DFT results

In2Ag4Ca [R-3m] / r2SCAN meta-GGA / Ag 4d orbital occupancy per atom: 9.8 / barycentre of the filled part of the Ag 4d band referenced to the Fermi energy: -4.98 eV / In 5s orbital occupancy per atom: 1.5 / barycentre of the filled part of the In 5s band referenced to the Fermi energy: -5.59 eV / In 5p orbital occupancy per atom: 2.7 / barycentre of the filled part of the In 5p band referenced to the Fermi energy: -2.31 eV